We ran r²SCAN on Li2EuYF8 [I-4] and found that its closest Li–F contact distance is 1.89 Å, its closest Y–F contact distance is 2.25 Å and its closest Eu–F contact distance is 2.30 Å.
We ran r²SCAN on Ni2PdS4 [Fd-3m] and found that its mean imaginary part of the interband dielectric function from 800 to 2500 nm is 35.
We ran r2SCAN+rVV10 on K2BaCeSe4 [P2/m] and found that its electron effective mass m_e* along the b direction is 7.1 m₀.
When rutile TiO2 [P42/mnm] is calculated with GW (G0W0 from r2SCAN), the calculated band gap is 3.38 eV. When TiO2 (P42/mnm) is measured, the band gap is 3.1 eV (rutile, nominal reported gap).